Calculated properties

With DFT (r2SCAN), we obtain for YZrZnCd (I4/mmm) a lowest optical phonon at the zone centre (negative if imaginary) of 63.07 cm⁻¹.
Calculations on AsB2Ga2P3 (Pm, no. 6) with DFT (r2SCAN) yield a lowest optical phonon at the zone centre (negative if imaginary) of 86.77 cm⁻¹.
With DFT (r2SCAN), we obtain for Hf5Pt3 (P-4m2, no. 115) a lowest optical phonon at the zone centre (negative if imaginary) of 61.67 cm⁻¹.
Calculations on GeMgPb3Te5 (R3m, no. 160) with DFT (r2SCAN) yield a lowest optical phonon at the zone centre (negative if imaginary) of -33.21 cm⁻¹.